Simulation summary

According to r2SCAN+rVV10, Y₄AsTe₂S (P2/m, no. 10) has a reflectivity at 450 nm of 23 %, a reflectivity at 550 nm of 27 %, a reflectivity at 633 nm of 32 % and a reflectivity at 650 nm of 35 %.

According to r²SCAN, Mg₅Pt (Cmcm, no. 63) has a reflectivity at 450 nm of 79 %, a reflectivity at 550 nm of 83 %, a reflectivity at 633 nm of 84 % and a reflectivity at 650 nm of 84 %.

According to r²SCAN, Ti₃Pd₂Zn (P4mm, no. 99) has a reflectivity at 450 nm of 54 %, a reflectivity at 550 nm of 57 %, a reflectivity at 633 nm of 56 % and a reflectivity at 650 nm of 55 %.

At the r²SCAN level, Ca4PtAu (C2/c) shows a reflectivity at 450 nm of 59 %, a reflectivity at 550 nm of 67 %, a reflectivity at 633 nm of 68 % and a reflectivity at 650 nm of 68 %.

According to r²SCAN, MgCuAuIn (F4̄3m, no. 216) has a reflectivity at 450 nm of 79 %, a reflectivity at 550 nm of 73 %, a reflectivity at 633 nm of 69 % and a reflectivity at 650 nm of 69 %.

According to r2SCAN+rVV10, Y₆BiSe₅ (C2/m, no. 12) has a reflectivity at 450 nm of 23 %, a reflectivity at 550 nm of 17 %, a reflectivity at 633 nm of 40 % and a reflectivity at 650 nm of 46 %.

According to r²SCAN, Zr₄MoPd₃ (P4/mmm, no. 123) has a reflectivity at 450 nm of 42 %, a reflectivity at 550 nm of 53 %, a reflectivity at 633 nm of 62 % and a reflectivity at 650 nm of 63 %.

According to r²SCAN, CaYAgGe (F-43m) has a reflectivity at 450 nm of 57 %, a reflectivity at 550 nm of 44 %, a reflectivity at 633 nm of 43 % and a reflectivity at 650 nm of 45 %.

At the r²SCAN level, TiRu₃Ga₂ (P4/mmm, no. 123) shows a reflectivity at 450 nm of 52 %, a reflectivity at 550 nm of 48 %, a reflectivity at 633 nm of 42 % and a reflectivity at 650 nm of 42 %.

At the r²SCAN level, LaPd2ZnAl (P4/nmm) shows a reflectivity at 450 nm of 49 %, a reflectivity at 550 nm of 63 %, a reflectivity at 633 nm of 59 % and a reflectivity at 650 nm of 60 %.

According to r²SCAN, MgInSi (P2₁/m, no. 11) has a reflectivity at 450 nm of 57 %, a reflectivity at 550 nm of 54 %, a reflectivity at 633 nm of 57 % and a reflectivity at 650 nm of 58 %.

According to r²SCAN, BaPd₆Si₄ (P6̄m2, no. 187) has a reflectivity at 450 nm of 43 %, a reflectivity at 550 nm of 43 %, a reflectivity at 633 nm of 48 % and a reflectivity at 650 nm of 51 %.

At the r²SCAN level, La₂Ni₄SbP₃ (P4̄m2, no. 115) shows a reflectivity at 450 nm of 45 %, a reflectivity at 550 nm of 47 %, a reflectivity at 633 nm of 46 % and a reflectivity at 650 nm of 46 %.

According to r²SCAN, YZr₅N₆ (C2/m, no. 12) has a reflectivity at 450 nm of 66 %, a reflectivity at 550 nm of 91 %, a reflectivity at 633 nm of 94 % and a reflectivity at 650 nm of 94 %.

At the r2SCAN+rVV10 level, Y4GePTe2 (P2/m) shows a reflectivity at 450 nm of 32 %, a reflectivity at 550 nm of 32 %, a reflectivity at 633 nm of 35 % and a reflectivity at 650 nm of 35 %.

At the r²SCAN level, SmRhIn (P6̄2m, no. 189) shows a reflectivity at 450 nm of 55 %, a reflectivity at 550 nm of 49 %, a reflectivity at 633 nm of 47 % and a reflectivity at 650 nm of 47 %.

According to r²SCAN, Sc₃RuB₇ (Cmcm, no. 63) has a reflectivity at 450 nm of 44 %, a reflectivity at 550 nm of 43 %, a reflectivity at 633 nm of 44 % and a reflectivity at 650 nm of 44 %.

According to r²SCAN, HfNi₄Al (F4̄3m, no. 216) has a reflectivity at 450 nm of 53 %, a reflectivity at 550 nm of 53 %, a reflectivity at 633 nm of 54 % and a reflectivity at 650 nm of 55 %.

According to r²SCAN, TlCu₃S₃ (Pm3̄n, no. 223) has a reflectivity at 450 nm of 24 %, a reflectivity at 550 nm of 17 %, a reflectivity at 633 nm of 9 % and a reflectivity at 650 nm of 9 %.

According to r2SCAN+rVV10, Y₄ScTe₅ (I4/m, no. 87) has a reflectivity at 450 nm of 14 %, a reflectivity at 550 nm of 20 %, a reflectivity at 633 nm of 41 % and a reflectivity at 650 nm of 45 %.

At the r²SCAN level, LaPdCu4 (P-6m2) shows a reflectivity at 450 nm of 49 %, a reflectivity at 550 nm of 51 %, a reflectivity at 633 nm of 56 % and a reflectivity at 650 nm of 56 %.

At the r²SCAN level, Sc5TiPd6 (Immm) shows a reflectivity at 450 nm of 25 %, a reflectivity at 550 nm of 36 %, a reflectivity at 633 nm of 59 % and a reflectivity at 650 nm of 61 %.

According to r²SCAN, Sr₂CaAg₂Al₇ (R3̄m, no. 166) has a reflectivity at 450 nm of 58 %, a reflectivity at 550 nm of 58 %, a reflectivity at 633 nm of 62 % and a reflectivity at 650 nm of 63 %.

At the r²SCAN level, Pd₄Cu₃In (P4/mmm, no. 123) shows a reflectivity at 450 nm of 55 %, a reflectivity at 550 nm of 60 %, a reflectivity at 633 nm of 63 % and a reflectivity at 650 nm of 63 %.